First-principles data

PBE+D3 gives an ultrathin sheet of trigonal Ga2SeS in P3m1 (3 layers) (remark: doubtful) an E_vac − E_VBM of 5.7 eV.
r2SCAN+D3(BJ)-ATM predicts that a sheet of W2S3Se in C2/m (1 layer) (remark: doubtful) has an E_vac − E_VBM of 5.6 eV.
r2SCAN+rVV10 predicts that a sheet of GeBi2S2Te2 in R3m (2 layers) (remark: doubtful) has an E_vac − E_VBM of 5.4 eV.
DFT-PBEsol gives the (10-10) surface of PbSi5C6 in P31m (14.4 Å film) an E_vac − E_VBM of 6.1 eV.
HSE06@PBE predicts that a (110)-oriented surface of carobbiite (KF) (9.4 Å film) has an E_vac − E_VBM of 7.4 eV. In experiments on KF (Fm-3m), the ionisation energy is 10.44 eV (photoelectric threshold).
rev-vdW-DF2 gives an ultrathin sheet of rhombohedral SnSb2Te4 in R-3m (2 layers) an E_vac − E_VBM of 4.9 eV.
DFT-PBE predicts that the (11-20) surface of In3AsSb2 in P3m1 (6.8 Å film) has an E_vac − E_VBM of 4.7 eV.
r2SCAN+D3(BJ) gives an ultrathin sheet of monoclinic SnSSe in P21/m (2 layers) an E_vac − E_VBM of 6.4 eV.
WC gives the (11-20) surface of wurtzite InSb in P63mc (9.2 Å film) an E_vac − E_VBM of 4.7 eV. When InSb (F-43m) is measured, the ionisation energy is 4.8 eV (photoemission threshold).
DFT (LDA) predicts that a sheet of Ge5SiAsP5 in Cm (1 layer) (remark: doubtful) has an E_vac − E_VBM of 5.6 eV.
PBE0@PBE predicts that a sheet of Na2ReI6 in R-3 (2 layers) has an E_vac − E_VBM of 7.1 eV.
DFT-PBE predicts that a (100)-oriented surface of TiO2(B) (11.8 Å film) has an E_vac − E_VBM of 7.5 eV. In experiments on TiO2 (phase not stated), the ionisation energy is 7.3 eV.